Simulation summary

Task: estimate the r2SCAN+rVV10 result for Nb4WSe10 (R3m, rhombohedral) (-1.5% biaxial strain in the (0001) plane).
Answer: out-of-plane strain normal to (0001) 0.686 %

Q: What does HSE06 give for Li3ScAs2 (P-3m1, trigonal)?
A: The lowest zone-center optical phonon frequency (negative if imaginary) is 136.2 cm⁻¹.

Task: estimate the r2SCAN+SOC result for LiTaO3 (R-3c).
Answer: electron band mass 0.64 mₑ

Task: estimate the r²SCAN result for CuGe2O5 (P-1, triclinic) (on the lattice of CdGe2O5).
Answer: max. atomic spin moment m_s 0.689 μB

Q: What does LDA give for Na3VTe4 (R3m) (at 6 GPa)?
A: The calculated band gap E_g is 0.0 eV.

Task: estimate the PET-OMat-S (machine-learned potential) result for CsGeBi (P63mc, hexagonal).
Answer: average volume per atom 40 Å3/atom

Task: estimate the GFN1-xTB (tight binding) result for Zr5S4 (I4/m, tetragonal).
Answer: calculated band gap E_g 0.0 eV

Task: estimate the LDA result for HfV5Cr2 (I4/mmm, tetragonal).
Answer: average volume per atom 13 Å3/atom

Q: What does GGA-PBEsol give for Cu2Ga2Se2TeS (P1, triclinic)?
A: The calculated minimum direct band gap is 0.305 eV.

Task: estimate the SevenNet-0 (machine-learned potential) result for ErPtO2 (R-3m, rhombohedral).
Answer: G_VRH 23.13 GPa, E_VRH 64.64 GPa, elastic stiffness coefficient c11 124.0 GPa, elastic stiffness coefficient c12 67.29 GPa, elastic stiffness coefficient c13 94.55 GPa and elastic stiffness coefficient c33 261.6 GPa

Task: estimate the HSE12s result for Ti2CoAl4 (Cm, monoclinic).
Answer: calculated band gap E_g 0.0 eV

Task: estimate the r²SCAN result for LiPtSn (F-43m).
Answer: formation energy -0.6 eV atom⁻¹

Q: What does HSE06 give for tetragonal zircon bismuth vanadate (I41/amd, tetragonal) (+2.25% uniaxial strain along [001])?
A: The a-axis length is 7.252 Å, the lattice constant c is 6.564 Å, the ρ is 6.232 g/cm³, the ⟨d_NN⟩ is 1.820 Å, the shortest V–X distance (X in the first shell) is 1.708 Å and the largest V–ligand distance in the first coordination shell is 1.708 Å.
Experiment gives unstrained BiVO4 (dreyerite, I41/amd) a density of 6.25 g/cm³ (X-ray). Experiment gives unstrained BiVO4 (zircon, I41/amd) a = 7.3, c = 6.457 Å.

Task: estimate the vdW-DF-cx result for Ba3Ta2CrO9 (P-3m1, trigonal) (remark: doubtful: it includes the strain energy of another functional's geometry).
Answer: formation energy -3.2 eV atom⁻¹

Q: What does HSE12s+SOC give for WPtGe (Pnma)?
A: The calculated band gap E_g is 0.0 eV.

Task: estimate the GGA-PBEsol result for WPd4 (R-3m, rhombohedral).
Answer: density of states within about 0.2 eV of the Fermi energy 1.128 states/eV per atom, G_VRH 50.59 GPa, E_VRH 141.2 GPa, elastic stiffness coefficient c11 310.7 GPa, elastic stiffness coefficient c12 242.5 GPa and elastic stiffness coefficient c13 130.2 GPa